Compound & Space group & System & Method & Remark & Result \\
\hline
fluorite protactinium(IV) oxide & - & - & optB86b-vdW & - & density of states within about 0.2 eV of the Fermi level 0.937 states/eV per atom; mean Fermi velocity 1.894 10⁵ m/s \\
Ca$_2$CuO$_2$Cl$_2$ (CCOC) & No. 139 & (100)-oriented surface, slab thickness = 7.6 Å & HSE06 & - & density of states within about 0.2 eV of the Fermi level 0.211 states/eV per atom \\
Y6Ru5Ag & - & (001) film, about 7 Å thick ({110} on the underlying cubic axes) & r2SCAN & - & density of states within about 0.2 eV of the Fermi level 1.048 states/eV per atom \\
InPt$_2$La$_2$ & No. 127 & - & MS0 & doubtful & density of states within about 0.2 eV of the Fermi level 0.548 states/eV per atom \\
CuFe$_2$Zr$_3$ & No. 123 & (110)-oriented surface, slab thickness = 8.8 Å & HSE06 & - & density of states within about 0.2 eV of the Fermi level 0.560 states/eV per atom \\
Ga$_3$Pt$_2$Sc$_3$ & No. 189 & - & HSE12 & - & density of states within about 0.2 eV of the Fermi level 0.409 states/eV per atom \\
Au$_3$Pd$_8$ & No. 12 & (001)-oriented surface, slab thickness = 9.7 Å & PBEsol & - & density of states within about 0.2 eV of the Fermi level 1.636 states/eV per atom \\
Pd$_4$PtFe$_5$ & No. 123 & - & HSE06 & - & density of states within about 0.2 eV of the Fermi level 0.418 states/eV per atom; spin polarisation near the Fermi level -53.98 %; largest spin moment on one atom 3.479 μB \\
HfZrCoSi2 & I-4m2 & - & optB86b-vdW & - & density of states within about 0.2 eV of the Fermi level 0.819 states/eV per atom; spin polarisation near the Fermi level 29.70 %; largest spin moment on one atom 0.743 μB \\
Zn$_4$NiMg$_5$ & No. 123 & (110)-oriented surface, slab thickness = 4.5 Å & WC & doubtful & density of states within about 0.2 eV of the Fermi level 0.424 states/eV per atom \\
Pt$_2$Ta & No. 62 & (001)-oriented surface, slab thickness = 8.5 Å & mBEEF & - & density of states within about 0.2 eV of the Fermi level 0.465 states/eV per atom \\
NiPt$_4$Co$_4$ & No. 139 & (100)-oriented surface, slab thickness = 7.9 Å & LDA & - & density of states within about 0.2 eV of the Fermi level 1.292 states/eV per atom; spin polarisation near the Fermi level -44.15 %; largest spin moment on one atom 1.935 μB \\
AlZn$_2$Pd$_6$La$_3$ & No. 164 & (10$\bar{1}$0)-oriented surface, slab thickness = 9.8 Å & PBEsol & - & density of states within about 0.2 eV of the Fermi level 0.569 states/eV per atom \\
Ni2AgCu5 & Pmm2 & (110) surface, 4.2 Å film & r2SCAN & - & density of states within about 0.2 eV of the Fermi level 0.842 states/eV per atom \\
PtY$_2$Te & No. 160 & (11$\bar{2}$0)-oriented surface, slab thickness = 10.3 Å & MVS & - & density of states within about 0.2 eV of the Fermi level 0.350 states/eV per atom \\
ThSb (thorium monoantimonide) & No. 221 & (110)-oriented surface, slab thickness = 10.8 Å & v2-sregTM & - & density of states within about 0.2 eV of the Fermi level 0.903 states/eV per atom \\